HISS run on spinel GeCu2O4, Zn on the Cu site (Zn(Cu)), 1 in every 8 substituted (remark: not the ground state) finished: computed width of the largest electronic gap close to E_F = 4.182 eV, computed HOMO-LUMO energy gap ΔE_HL = 4.182 eV, net spin magnetisation per cell = 7 μB, largest on-site spin moment = 0.794 μB
DFT-r2SCAN run on SrLaAgSeTe2 in No. 63, As on the Se site (As(Se)), 1 in every 6 substituted finished: computed width of the largest electronic gap close to E_F = 1.193 eV, computed HOMO-LUMO energy gap ΔE_HL = 0.000 eV
DFT-PBEsol run on In3TiGa5Sb9 in No. 9, pair in the far arrangement (remark: doubtful: the moment doesn't fit the electron count, so bands are partly filled on this k-mesh) finished: computed width of the largest electronic gap close to E_F = 0.233 eV, computed HOMO-LUMO energy gap ΔE_HL = 0.000 eV
DFT-HSE06 run on SrCuTeF in No. 129 finished: computed width of the largest electronic gap close to E_F = 2.601 eV, computed HOMO-LUMO energy gap ΔE_HL = 2.601 eV
DFT-PBEsol run on MgBeSn2P4 in No. 82, Zn on the Mg site (Zn(Mg)), 1 in every 4 substituted finished: computed width of the largest electronic gap close to E_F = 1.051 eV, computed HOMO-LUMO energy gap ΔE_HL = 1.051 eV
DFT-PBEsol run on CsRbBr2F2 in No. 107, Ba on the Rb site (Ba(Rb)), 1 in every 5 substituted (remark: doubtful) finished: computed width of the largest electronic gap close to E_F = 1.046 eV
MS0 run on Ca2Mg2CuP3 in No. 194, neutral P on the Cu site (P(Cu)), 48-atom supercell finished: computed width of the largest electronic gap close to E_F = 0.337 eV, computed HOMO-LUMO energy gap ΔE_HL = 0.337 eV
DFT-HSE06 run on CdHgZn3Te5 in No. 1, neutral Zn vacancy defect (Vac(Zn)) (site 1 of 3), 30-atom supercell (remark: doubtful: the run may have ended in a false, metastable or unconverged electronic or spin state) finished: computed width of the largest electronic gap close to E_F = 1.395 eV, computed HOMO-LUMO energy gap ΔE_HL = 0.000 eV